Simulation summary

Within HSE06, CsAlGeO₄ (space group Pna2₁) is found to have a calculated least direct gap of 5.75 eV and a calculated band gap with spin-orbit coupling of 5.75 eV. Within r2SCAN+rVV10, the (301) surface of KAgCuSbS4 (space group I-4) is found to have a surface energy of 0.35 J/m2. Gd₂LuYSi₂O₁₀ (space group P-1) was studied in r2SCAN, where its volume equals 12.6 Å³/atom. Within PBEsol, Ca₈Pa₇TeF₄₈ (space group Fm-3m) is found to have a shear modulus of 21 GPa and a Young's modulus of 55 GPa. LiBiO₃ (space group R-3) was studied in r2SCAN+rVV10, where its net magnetic moment equals 0.00 μB/atom. Bi₆TaO₁₂ (space group R-3) was studied in r2SCAN, where its shear modulus equals 31 GPa and its Young's modulus equals 81 GPa. Within RPBE, Mg₅IrPt₅Zn (132) (space group Imm2) is found to have an adsorption energy of H by RPBE of -0.79 eV, an adsorption energy of OH by RPBE of -0.90 eV and an adsorption energy of H less that of OH by RPBE of 0.11 eV. Ir₂Te₃Se₃ (space group R-3) was studied in r2SCAN+rVV10, where its density equals 8.53 g/cm³, its energy above competing phases equals 273 meV/atom, its cohesive energy equals 3.86 eV/atom and its states at Fermi level equals 0.56 per eV per atom. Ti₅Au₄ (space group P4/nmm) was studied in r2SCAN, where its net magnetic moment equals 0.00 μB/atom. Within r2SCAN, with faces that a learned potential relaxed and DFT didn't, Nd₂MgPd₂ (space group P4/mbm) (face: (0 0 1)) is found to have a formation energy of a 5 nm particle, from slabs that a learned potential relaxed and DFT didn't of -0.502 eV per atom. V₄RuAu₂ (001) (space group I4/mmm) was studied in r2SCAN, where its surface energy equals 1.13 J/m2. The (100) surface of AcOsGe3 (space group Pm-3n) was studied in r2SCAN, where its surface energy equals 0.94 J/m2. Within r2SCAN+rVV10, Ba₄Te₃ (space group R-3m) is found to have a formation energy of -1.76 eV/atom. Within r2SCAN, KBa₃SrSiS₄ (space group I-4) is found to have a density of 3.50 g/cm³ and a cohesive energy of 4.42 eV/atom. CsIr₂B₂ (111) (space group Fddd) was studied in r2SCAN+rVV10, where its work function equals 2.33 eV. Within r2SCAN, AgAuSe (space group C2/m) is found to have a shear modulus of 8 GPa and a Young's modulus of 22 GPa. Sr₂La₂SiTe₂Se (space group R-3m) was studied in r2SCAN+rVV10, where its formation energy equals -1.77 eV/atom. Nb2Mn2FeSi (space group Cmcm) was studied in r2SCAN, where its formation energy equals -0.33 eV/atom. Within r2SCAN, YAg₄Sc₃S₈ (space group P3m1) is found to have a volume of 21.5 Å³/atom. Phosphorus replacing sulfur in CsCuZnHfS₄ (space group Ama2) was studied in r2SCAN+rVV10, against HSE06's band edges, where its defect's acceptor level, above the valence-band top equals 1.16 eV, its defect's deepest level, from the nearer band edge equals 1.16 eV, its peak energy of the acceptor's emission equals 1.92 eV and its defect's classical barrier to capture equals 4.47 eV. Within r2SCAN, YbMgSi (space group Pnma) is found to have a shear modulus of 44 GPa and a Young's modulus of 106 GPa. Ni26Zn8N9 (space group Amm2) was studied in r2SCAN, where its formation energy equals -0.13 eV/atom. The (201) surface of Li2Ta5Os3Ir3Al2Sn3 (space group C2) was studied in r2SCAN (remark: may be polar), where its surface energy equals 2.30 J/m2. B₁₇PN₁₈ (space group P3m1) was studied in HSE06+D3, where its calculated band gap equals 3.99 eV. Interstitial Cu in Na7Bi3Nb4O21 (space group R3) was studied in r2SCAN, where its binding energy of one added Cu atom equals 0.19 eV, its volume that one added Cu atom takes up equals 20.4 Å³ and its change of the cell's net moment with one Cu atom added equals 1 μB. Within r2SCAN, Li₂TeS₃ (011) (space group P2₁/c) is found to have a surface energy of 0.20 J/m2. ThZr₂O₆ (space group P-1) was studied in r2SCAN, where its calculated band gap equals 4.45 eV. Ba₂Sr₂AuBi₂ (space group R-3m) was studied in r2SCAN+rVV10, where its bulk modulus equals 31 GPa. Ta₂WSeS₅ (space group Cm) was studied in r2SCAN+D4, where its formation energy equals -1.05 eV/atom. Interstitial H in Fe3Sn (space group Pm-3m) was studied in r2SCAN, where its change of the cell's net moment with one H atom added equals 0.09 μB and its net moment lost on adding one H atom equals -0.09 μB. Within G0W0@r2SCAN, Sr₄YBi₂AlO₁₂ (space group P2₁/c) is found to have a calculated band gap by G0W0 of 3.64 eV. In the lab, V3O5 (P2/c) shows a bulk modulus of 269 GPa (single crystal, isothermal, linear PV fit, diamond anvil cell XRD). low-temperature V₃O₅ was studied in r2SCAN+U, where its bulk modulus equals 210 GPa.